Simulation summary

Crystal; Space group; Case; Method; Remark; Result
monoclinic HfO₂; P2₁/c; S replacing O paired with Ba replacing Hf; r²SCAN; Ba_Hf–S_O(+4) may not be converged; metastable transition level above valence band (+4/+3) 1.38 eV
monoclinic ZrO₂; -; C replacing O; HSE06; the host may rearrange around C_O(+4); "metastable transition level above valence band (+5/+4) 1.91 eV; metastable transition level below conduction band (+5/+4) 3.30 eV"